DFT results

C (Fd-3m), Mg on C's site next to interstitial H, charge -1, Cs symmetry, local vibrational mode: the highest of 4, mainly a stretch of C-H by DFT (r2SCAN) (remark: may depend on the cell's size and k-points; rough, as the stretch pulls hard on its neighbours) -> isotope shift of the harmonic wavenumber (D in place of the defect's H) -1064.9 cm-1, harmonic H/D wavenumber ratio (D in place of the defect's H) 1.376, isotope shift of the harmonic wavenumber (¹³C in place of ¹²C at a C 1.03 Å from the defect's H) -7.6 cm-1
adsorbed Rh(CO) on RhAl(110) (mixed Al/Rh termination, Al precoverage 11.9 nm⁻²), periodic surface cell of 1.01 square nanometres by rev-vdW-DF2 -> shortest bond from adsorbate Rh to surface Al 2.66 Å, Rh-C bond length within the adsorbate 1.87 Å, C-O bond length within the adsorbate 1.16 Å
H/Ge(110) surface, H-covered everywhere but the reaction site, reaction I* + H* → HI(g) (recombinative desorption) at two top atoms that face each other across a trough (Ge-I and Sn-H), 1.36 nm² simulation cell by rev-vdW-DF2//r2SCAN+rVV10 (remark: not checked against measurements) -> reaction energy (to the separated products) 1.84 eV
P diffusion in bulk Mo by RPBE (remark: the same calculation in r2SCAN missed its lab check) -> activation energy including any defect formation 3.62 eV
hafnon (HfSiO₄), O vacancy next to a La-for-Hf substitution, charge -1, atom: Si with 3 O at 1.67 to 1.69 Å, 1.4 Å from the defect by HSE06 ΔSCF on r2SCAN geometries (remark: such values missed their lab check; the frozen core may make Si's shifts 10 to 20% too large) -> core-level Si 2p binding-energy shift (relative to the perfect crystal) -1.60 eV
CH₄ on CH₃-precovered Rh(211) (7.5 CH₃/nm²), periodic surface cell of 1.07 square nanometres by rev-vdW-DF2 -> C-H bond length within the adsorbate 1.10 Å
gaseous Mn(CF3)(CO)5⁺, doublet, cation of: pentacarbonyl(trifluoromethyl)manganese by ωB97X-D3(BJ) -> Hirshfeld charge on the Mn atom 0.06 e, Hirshfeld charge on the trifluoromethyl ligand -0.11 e, least positive Hirshfeld charge on one carbonyl ligand 0.20 e, most positive Hirshfeld charge on one carbonyl ligand 0.23 e, Hirshfeld spin population on the Mn atom 0.97, Hirshfeld spin population on the trifluoromethyl ligand -0.02
β-Si₃N₄(0001) passivated by 6.0 NH₂ and 6.0 NH per nm², etch step (*N)2(*NH)Si(NH2) + HCl(g) → (*N)2(*NH)SiCl + NH3(g) (HCl replacing NH2), in-plane supercell area: 1.50 nm2 by ωB97M-V//r2SCAN+rVV10 (remark: not checked against measurements; a proton is already shared or passed in the adsorbed state) -> adsorption energy before reaction (negative if bound) -0.97 eV